Calculated properties

Ga<sub>2</sub>Mg<sub>2</sub>Ca<sub>2</sub>Sr (R-3m), (11-20)-oriented surface, slab thickness = 4.8 Å
functional: PET-OMat-S (machine-learned potential)
surface energy σ: 0.53 J m-2

Cd2Hg2STe3 (R3m), (11-20) surface, 11.2 Å film
functional: DFT-r2SCAN
surface energy σ: 0.17 J m-2

LaIr2B2C (I4/mmm), (100) surface, 7.7 Å film
functional: DFT-PBEsol
surface energy σ: 2.25 J m-2

Sn<sub>2</sub>Al<sub>3</sub>CoLa<sub>3</sub> (P-62m), (10-10)-oriented surface, slab thickness = 19.2 Å
functional: DFT-HSE06
remark: doubtful: it includes the strain energy of another functional's geometry
surface energy σ: 0.92 J m-2

ZnBaO<sub>2</sub> (Pna2<sub>1</sub>), (100)-oriented surface, slab thickness = 15.8 Å
functional: GAM
remark: doubtful: it includes the strain energy of another functional's geometry
surface energy σ: 0.35 J m-2

CdAs<sub>2</sub> (P2<sub>1</sub>/c), (001)-oriented surface, slab thickness = 8.2 Å
functional: PET-OMAD-S (machine-learned potential)
surface energy σ: 0.38 J m-2

La<sub>3</sub>NPSb (P2<sub>1</sub>/m), (110)-oriented surface, slab thickness = 11.5 Å
functional: AM05
remark: doubtful: it includes the strain energy of another functional's geometry
surface energy σ: 0.79 J m-2

Zn<sub>5</sub>Sc<sub>4</sub>Sr (P4/mmm), (110)-oriented surface, slab thickness = 9.6 Å
functional: DFT-r2SCAN
surface energy σ: 1.12 J m-2

PtK<sub>2</sub>H<sub>4</sub> (P4<sub>2</sub>/mnm), (100)-oriented surface, slab thickness = 8.3 Å
functional: DFT-PBEsol
surface energy σ: 0.23 J m-2

Sc<sub>3</sub>S<sub>2</sub> (R-3c), (0001)-oriented surface, slab thickness = 5.8 Å
functional: DFT-r2SCAN
surface energy σ: 1.25 J m-2

ordered FrBr<sub>0.8</sub>I<sub>0.2</sub> (Immm), (100)-oriented surface, slab thickness = 7.9 Å
functional: DFT-r2SCAN
surface energy σ: 0.18 J m-2

WNb<sub>3</sub>CN<sub>3</sub> (P3m1), (11-20)-oriented surface, slab thickness = 7.3 Å
functional: DFT-r2SCAN
surface energy σ: 3.29 J m-2